SevenNet-0 (machine-learned potential) run on PbAg5 (space group R32) finished: shear modulus (VRH average) = 13.62 GPa, E_Hill = 38.37 GPa, single-crystal elastic constant C11 = 85.67 GPa, single-crystal elastic constant C12 = 60.95 GPa, single-crystal elastic constant C13 = 60.83 GPa, single-crystal elastic constant C33 = 95.74 GPa
PET-OMat-S (machine-learned potential) run on CaScNi2As2 (space group P-3m1) finished: E_form = -0.9 eV/atom
DFT-r2SCAN run on WZnRa2O6 (space group Fm-3m) finished: harmonic mean of the directional hole effective masses = 1.020 m0
DFT-r2SCAN run on PtMo (space group Pmma), under +2.4% shear between [010] and [001] (remark: without LO-TO splitting) finished: maximum zone-center phonon frequency (no LO-TO splitting) = 223 cm^-1
r2SCAN+SOC run on HgNa2Br3Cl (space group Cm) finished: volume = 30 A^3/atom
DFT-r2SCAN run on ordered PbSe0.2Te0.8 (space group C2/m), biaxial ε∥ = +2%, (010) plane finished: strain energy Es = 6.746 meV per atom, mean in-plane stress σ∥ (positive = tensile) = 1.555 GPa
DFT-HSE06 run on AuAgLaMg (space group R3m) finished: computed bandgap energy = 0.0 eV
DFT-HSE06 run on monoclinic Ga2S3, under uniaxial strain of -1.5% in the [010] direction, other dimensions fixed finished: wavenumber of the lowest-lying optical phonon at the Brillouin zone centre (negative if imaginary) = 72.43 cm^-1